{"formula": "NiSi2(110) (Fm-3m) contact on LuNbO4(010) (C2/c)", "xc": "r2SCAN+rVV10 with HSE06 band edges", "remark": "this method failed a lab check: a barrier's change between two metals on one substrate", "n-type SBH [eV]": 0.51, "p-type SBH [eV]": 4.69}
{"formula": "TaB2(10-12) (P6/mmm) contact on CaO(100) (Fm-3m)", "xc": "r2SCAN+rVV10 with HSE06 band edges", "remark": "this method failed a lab check: a barrier's change between two metals on one substrate", "n-type SBH [eV]": 1.16, "p-type SBH [eV]": 4.15}
{"formula": "FePt(001) (P4/mmm) contact on PtP2(100) (Pa-3)", "xc": "r2SCAN+rVV10 with HSE06 band edges", "remark": "this method failed a lab check: a barrier's change between two metals on one substrate", "n-type SBH [eV]": 0.99, "p-type SBH [eV]": 0.77}
{"formula": "Ti(0001) on ZnWO4(010) (wolframite structure)", "xc": "r2SCAN+rVV10 with HSE06 band edges", "n-type SBH [eV]": 0.61}
{"formula": "TaSi2 on Si(001), with segregated Li", "xc": "r2SCAN with HSE06 band edges", "remark": "this method failed its lab check", "n-type SBH [eV]": 0.41, "p-type SBH [eV]": 0.70}
{"formula": "Re/3C-SiC(100)", "observed": "Re on SiC (6H): Schottky barrier for electrons = 0.8 eV (single crystal, (0001) face, 298 K, n-type, Si-face, XPS)", "xc": "r2SCAN with HSE06 band edges", "remark": "this method failed its lab check", "n-type SBH [eV]": 0.65, "p-type SBH [eV]": 1.57}
{"formula": "Pm-3m TaIr3(111) on Pbcm PbO(100)", "xc": "r2SCAN+rVV10 with HSE06 band edges", "remark": "this method failed a lab check: a barrier's change between two metals on one substrate", "n-type SBH [eV]": 0.48, "p-type SBH [eV]": 2.42}
{"formula": "TaC/diamond(111)", "xc": "r2SCAN with HSE06 band edges", "remark": "this method failed its lab check", "n-type SBH [eV]": 4.61, "p-type SBH [eV]": 0.69}